Task: estimate the DFT-PBEsol result for GaInSeTe (#132).
Answer: energy relative to the Ima2 ordering 1.645 meV/atom